Simulation summary

Task: estimate the r2SCAN result for trigonal Cd3SeTe2 (P-3m1) (remark: without LO-TO splitting).
Answer: top optical phonon 140 cm⁻¹

Task: estimate the r2SCAN+D3(BJ) result for monoclinic S2As2O9 (P2_1/c) (external pressure of 1 GPa) (remark: doubtful: the result may have an error that comes from the set-up or the analysis).
Answer: mean electron mass 1.69 electron masses

Task: estimate the PET-OMat-S (machine-learned potential) result for orthorhombic Nb3W2Ta3 (Imm2).
Answer: lowest optical phonon at the zone centre (negative if imaginary) 70.11 cm⁻¹

Q: What does AM05 give for trigonal In3As2Sb (P-3m1) (ε_[0001] = +1.2%, uniaxial)?
A: The density of states within about 0.2 eV of the Fermi level is 0.481 states/eV per atom.

Q: What does vdW-DF2 give for trigonal Ti2Nb3Se7Te3 (P3m1)?
A: The density of states within about 0.4 eV of the Fermi level is 0.552 states/eV per atom.

Task: estimate the r2SCAN result for monoclinic GaHg2CuSe3S (Cm) (Cm-ordered, unlike-pair fraction 50%).
Answer: volume 24.5 Å³ per atom

Q: What does SevenNet-0 (machine-learned potential) give for monoclinic NbTaGd2O8 (P2)?
A: The volume is 13.0 Å³ per atom.

Q: What does vdW-DF give for PtCu3Al3 (R3m)?
A: The density of states within about 0.2 eV of the Fermi level is 0.357 states/eV per atom.

Task: estimate the PBEsol result for orthorhombic CoAg2W (Cmcm).
Answer: volume 14.8 Å³ per atom

Q: What does PBEsol give for BeZn5S5Se (P3m1)?
A: The bulk modulus is 78 GPa.

Task: estimate the HSEsol result for D019 WCo3 (P63/mmc) (+2.4% biaxial strain in the (0001) plane, other dimensions held).
Answer: density of states within about 0.2 eV of the Fermi level 0.288 states/eV per atom, spin polarisation near the Fermi level -7.93 % and largest spin moment on one atom 1.164 μB

Q: What does SevenNet-l3i5 (machine-learned potential) give for orthorhombic CdErCsTe3 (Cmcm) (uniaxial [001] strain of +1.5%, laterally clamped)?
A: The energy relative to the unstrained cell is 1.058 meV/atom and the uniaxial stress, positive in tension is 0.572 GPa.

Task: estimate the r2SCAN result for rhombohedral SiGe7N16 (R-3).
Answer: volume 8.4 Å³ per atom

Task: estimate the RS-DDH result for tetragonal MnBeSe2 (I-42d).
Answer: onset of strong absorption (10 per μm) 3.598 eV, reflectance at 589 nm 18.86 %, refractive index at 589 nm 2.535, extinction coefficient at 589 nm 0.000, refractive index at 193 nm 2.520 and extinction coefficient at 193 nm 1.244

Q: What does HSE06 give for monoclinic Li3POSe3 (Cm)?
A: The computed band gap is 3.20 eV.

Task: estimate the BEEF-vdW result for tetragonal Mg2CdHf (P4/mmm).
Answer: lowest optical phonon at the zone centre (negative if imaginary) 103.4 cm⁻¹